C18H10Cl2N2O4 (P2_1/c), under 2 GPa pressure
functional: r2SCAN+D3(BJ)
lowest optical-branch frequency at the BZ center (negative for an imaginary mode): 48.98 cm-1

Ir2GeSi (P4/nmm)
functional: GGA-PBEsol
mean atomic volume: 14 Å3/atom

Ta2NbRu3 (P4/mmm), under 20 GPa pressure
functional: SCAN
near-Fermi-level density of states (DOS, window half-width ≈ 0.2 eV): 0.696 states/eV per atom

ScBiS3 (R3c), (0001) in-plane biaxial strain of +1%
functional: GGA-PBEsol
remark: doubtful: two programs disagree under PBEsol
reciprocal of the direction-averaged inverse hole effective mass: 0.955 m₀